## the reaction Si(CH3)2(OC(CH3)(CHC(CH3)(O)))* → Si(CH3)(OC(CH3)(CHC(CH3)(O)))* + CH3* on Mo(110)
RPBE//rev-vdW-DF2 results
remark: not checked against measurements
ΔE of reaction with adsorbates at infinite separation: -0.35 eV

## Si(100)-(2×1), with one H on each dimer atom, Ru atom (in C7H10Ru; bonded to H and 5 C, and to 2 Si of the surface) of the adsorbed product of the step Si-H* + Ru(EtCp)(dmpd) → Si-Ru(EtCp)* + Hdmpd (dmpd = 2,4-dimethylpentadienyl), coverage 0.85 per nm²
r2SCAN ΔSCF on r2SCAN+rVV10 geometries results
remark: not checked against measurements; the product may have lower forms; less sure for a transition metal in a compound
initial-state part of the Ru 3d5/2 shift (relative to Ru bonded to 10 C in gaseous Ru(EtCp)(dmpd)): 0.92 eV

## SrGaSn in P63/mmc, r2SCAN structure
PBEsol + Boltzmann transport with a constant mean free path results
remark: the same calculation in r2SCAN missed its lab check; so anisotropic that a polycrystal's value can lie far from the mean
low-field Hall coefficient R0 for H ∥ a at T = 295 K: -18.4 ×10⁻¹⁰ m³/C
295 K low-field ordinary Hall coefficient (B along c, electrons negative, holes positive): -33.4 ×10⁻¹⁰ m³/C
orientation-averaged normal Hall coefficient at 295 K (low field, negative for n-type conduction): -23.4 ×10⁻¹⁰ m³/C

## bixbyite yttrium sesquioxide, Ru interstitial (Ruᵢ)
r2SCAN with HSE06 band edges results
remark: a lower state may be missing; a further charge may be stable
lowest thermodynamically stable charge state: -2 e

## indium monophosphide (InP) in F-43m, No. 216, bismuth on a phosphorus site at an antiphase domain boundary lying on (110), laterally displaced from the ideal structure, net charge 0 e (e > 0)
HSE06 on r2SCAN geometries results
remark: not checked against measurements; the reference site may not be converged
segregation energy at the site closest to the fault plane (negative = bound): -0.222 eV

## SiHBr₂* → SiBr₂* + H* on the Si-terminated tetragonal WSi₂(112) surface
harmonic transition-state theory on optB88-vdW//rev-vdW-DF2 results
remark: the same calculation in rev-vdW-DF2 missed its lab check on barriers
log₁₀ of the forward rate constant kf (s⁻¹) at 200 °C: 6.8
log₁₀ of the forward rate constant kf (s⁻¹) at 300 °C: 7.7
log₁₀ of the forward rate constant kf (s⁻¹) at 400 °C: 8.4
log10 kb (s⁻¹ per site, unit coverages) at 300 °C: 5.2

## the reaction SiCl2SiCl3* → SiCl3* + SiCl2* on Si-terminated IrSi(011) (axes b < a < c)
optB88-vdW//rev-vdW-DF2 results
remark: not checked against measurements
ΔE of reaction with adsorbates at infinite separation: -1.33 eV

## c-boron monophosphide, N interstitial (Nᵢ), charge state +1, free-carrier scattering neglected, defect concentration 1 × 10²⁰ cm⁻³
HSE06 (partly with r2SCAN force constants) + T-matrix and Boltzmann transport results
remark: the same calculation in r2SCAN missed its lab check on dopants that give free carriers; from a small supercell, whose images affect the defect strongly
300 K lattice thermal conductivity with phonon MFPs boundary-limited to 20 nm: 27.3 W/(m·K)
300 K lattice thermal conductivity with phonon MFPs boundary-limited to 100 nm: 60.2 W/(m·K)
300 K lattice thermal conductivity with phonon MFPs boundary-limited to 1000 nm: 106 W/(m·K)

## Ni(C2H4)Cl adsorbed on Al/Ni-terminated NiAl(110)
rev-vdW-DF2 results
d_Ni–Cl of the adsorbed species: 2.28 Å

## amorphous HfO2 on amorphous SiO2, O atom (bonded to 3 Hf at 2.02 to 2.08 Å; 1.3 Å into the amorphous HfO2 from the interface) in a stack
hybrid DFT (HSE06) results
remark: one small model of the interface
IAO-derived net atomic charge q(O) in the ground state: -0.74 e

## gas-phase reaction SiMe3(iBu) → SiHMe3 + Me2C=CH2
r2SCAN-D4//PBE0-D3(BJ) results
remark: not checked against measurements
reaction enthalpy at 298 K: 104.9 kJ/mol

## reaction Co(cyclo[CCHCHCHCH])(Cp)* → Co(Cp)* + cyclo[CCHCHCHCH]* on Al/Co-terminated CoAl(110)
harmonic transition-state theory on optB88-vdW//rev-vdW-DF2 results
remark: the same calculation in rev-vdW-DF2 missed its lab check on barriers; the program warned about an electronic state
log₁₀ of the forward rate constant kf (s⁻¹) at 200 °C: 4.7
log₁₀ of the forward rate constant kf (s⁻¹) at 300 °C: 6.3
log₁₀ of the forward rate constant kf (s⁻¹) at 400 °C: 7.3
log10 kb (s⁻¹ per site, unit coverages) at 300 °C: 8.8

## the gas-phase reaction Hf(CH3O)3Cp + Si(OH)(NH2)3 → Hf(OSi(NH2)3)(CH3O)2Cp + CH3OH, second reactant: a molecular model of a silanol on nitride; surface modeled: silicon nitride
PBE0-D3(BJ)//ωB97X-D3(BJ) results
remark: not checked against measurements
enthalpy of reaction at 298 K: -21.4 kJ/mol

## bcc Mo(110) metal-to-metal contact with an interfacial layer of melt-quenched W₅Si₃, ca. 10 Å thick, best of 3 small samples by total energy, bottom/middle/top order, close-packed rows ∥ close-packed rows
r2SCAN + Landauer transport results
remark: this method missed its lab check on sharp joins of pure metals; a learned potential made the glass; the film is partly ordered
area-normalized resistance: 2.81 fΩ m²
electron reflection coefficient R (mean): 76.5 %
ballistic Landauer conductance per unit area: 0.2725 ×10¹⁵ S/m²

## splitting of SiCl₂N(CH₃)₂* into N(CH₃)₂* and SiCl₂* on the CoSi₂(111) surface with silicon as the outermost layer
harmonic transition-state theory on rev-vdW-DF2 results
remark: this method missed its lab check on barriers
log₁₀ of the forward rate constant kf (s⁻¹) at 200 °C: 5.3
log₁₀ of the forward rate constant kf (s⁻¹) at 300 °C: 6.7
log₁₀ of the forward rate constant kf (s⁻¹) at 400 °C: 7.7
log10 kb (s⁻¹ per site, unit coverages) at 300 °C: 9.5

## free-standing HfO₂ slab (parent phase: polar orthorhombic Pca21, orientation: (111), cation layers: 5), polar axis ∥ c, 1 × (O → N at the P+ surface, O → F at the P− surface)/45 Å²
r2SCAN+rVV10 results
remark: not checked against measurements
mean bond length of N bound to 4 cations (inside the film): 2.13 Å
mean Bader charge of N bound to 4 cations (inside the film): -1.66 e

## Si2CN4 in Aea2, H on N's site, on the 8b site with 1 C neighbours at a mean 1.21 Å
DFT (r2SCAN) results
nearest-neighbor H-C distance (charge state +2): 1.11 Å
distance of the H atom from the lattice site, charge +2: 1.47 Å
nearest-neighbor H-Si distance (charge state 0): 1.45 Å
distance of the H atom from the lattice site, charge 0: 0.32 Å
nearest-neighbor H-C distance (charge state -2): 1.10 Å
distance of the H atom from the lattice site, charge -2: 1.64 Å

## a free-standing (112) film of 10 cation layers cut from tetragonal (P42/nmc) ZrO2, indexed on a 3.6 × 3.6 × 5.2 Å cell, bare
r2SCAN+rVV10 results
remark: not checked against measurements
magnitude of the in-plane cation–anion polar displacement at the film center: 0.024 Å
magnitude of the relative cation–anion displacement along the surface normal in the middle of the slab: 0.000 Å

## 4H-SiC(0001) surface with one OH group bonded to each topmost Si, reaction O-H* + MoF6 → O-MoF5* + HF, 0.98 nm² supercell
r2SCAN+rVV10 results
remark: not checked against measurements; on the hexagonally stacked one of this polytype's two terraces
adsorbed-product state energy with respect to the isolated reactants: -0.44 eV
reaction energy from the separated reactants to the separated products: 0.03 eV
desorption energy E_des of the gas-phase product: 0.47 eV

## amorphous In-Ga-Zn-O (In:Ga:Zn = 1:2:1), O atom (bonded to 1 In and 2 Ga; 1.82 Å from the defect) at interstitial H (charge -1; as a hydroxyl; nearest metals Ga at 2.5 Å, Ga at 2.6 Å, Zn at 2.6 Å, In at 2.8 Å and Ga at 2.8 Å)
HSE06 on r2SCAN geometries results
remark: such values missed their lab check; a learned potential made the glass; it may ionize in a larger cell; metals trap two of the electrons, and in HSE06 such forms are almost never as stable as charge +1
¹⁷O quadrupole coupling constant (C_Q): 4.19 MHz

## amorphous In-Ga-Zn-O (In:Ga:Zn = 5:1:6), Zn atom (bonded to 4 O at 1.96 to 2.05 Å), sample 3, generated by quenching, no defect introduced
DFT (r2SCAN) results
remark: such values missed their lab check; a learned potential made the glass
C_Q (e²qQ/h) of ⁶⁷Zn: 12.9 MHz
quadrupolar asymmetry parameter ηQ: 0.55

## β-trisilicon tetranitride, Au interstitial (Auᵢ), charge 0, spin 1/2, about C3h symmetry, nucleus: N with 3 Si at 1.73 to 1.74 Å, 5.42 Å from the atom with the most spin, mean of 6 alike
r2SCAN on HSE06 geometries results
CQ(¹⁴N): -2.31 MHz
Voronoi atomic spin population ρ: 0.003 electrons

## adsorbed Ru(CH₃C(O)CHC(CH₂)O) on Ru(10-11)
RPBE//rev-vdW-DF2 results
remark: the same calculation in rev-vdW-DF2 missed its lab check
formation energy relative to Ru(s), CH₄(g), H₂O(g) and H₂(g): 6.65 eV

## sinoite (disilicon dinitride oxide), Si-site Ce (CeSi)
r2SCAN with HSE06 band edges results
remark: not checked against measurements
E_ZPL (hole capture, initial charge -1): 3.78 eV
lattice relaxation energy for hole capture by the -1 charge state: 0.86 eV
mean phonon energy ħω for hole capture at q = -1: 89 meV
lower-bound Huang-Rhys factor for capture of a hole by the defect with charge -1: 9.6
classical NMP hole-capture barrier (initial charge state -1): 2.48 eV
spectral width of the emission at T = 300 K (h⁺ capture, initial q = -1): 0.67 eV